First-principles data

orthorhombic TiSe (No. 62) by DFT (PBE) -> formation energy per atom -1.1 eV/atom; vs observed: TiSe (phase not stated): formation enthalpy -222 kJ/mol (298.15 K, provisional value, uncertainty 42 kJ/mol, phase homogeneity range uncertain, calorimetry)
monoclinic Y2SiGeO7 (No. 8) by DFT (PBEsol) -> formation energy per atom -3.0 eV/atom
tetragonal ScPd5I2 (No. 139), free-standing 2D crystal, 1-layer-thick film by PBE+D3(BJ) -> formation energy per atom -0.5 eV/atom
monoclinic Cd2Zn2Se3Te (No. 8) by DFT (PBEsol) -> formation energy per atom -0.5 eV/atom
monoclinic Ga2S3 (Cc) by DFT (PBE) -> formation energy per atom -0.7 eV/atom; vs observed: formation enthalpy -122.8 kcal/mol, or -1.065 eV/atom (298 K)
Hf2Nb3WN6 (P3m1) by PET-MAD-S 1.6 (machine-learned potential) -> formation energy per atom -1.3 eV/atom
rhombohedral Mg4CdSe5 (No. 160) by AM05 (remark: doubtful: it includes the strain energy of another functional's geometry) -> formation energy per atom -1.1 eV/atom
monoclinic TeSe5 (No. 5) by PET-MAD-S 1.6 (machine-learned potential) -> formation energy per atom 0.0 eV/atom
In2NAs (R3m) by DFT-LDA (remark: doubtful: it includes the strain energy of another functional's geometry) -> formation energy per atom 0.0 eV/atom
tetragonal Ba2TiSnO6 (No. 123) by DFT (PBE) -> formation energy per atom -2.6 eV/atom
hexagonal LiC6 (No. 191) by rSCAN (remark: doubtful: it includes the strain energy of another functional's geometry) -> formation energy per atom -0.1 eV/atom
trigonal In2BPSb2 (No. 156) by PET-OMat-S (machine-learned potential) -> formation energy per atom 0.2 eV/atom